With HSE, we obtain for BeCu2BrCl3 (space group Cm) (-1.6% biaxial strain in the (010) plane) a volume of 21.7 Å³ per atom.
Calculations on trigonal MgZn2S3 (space group P3m1) (pressurized to 2 GPa) with DFT-LDA yield a volume of 19.5 Å³ per atom.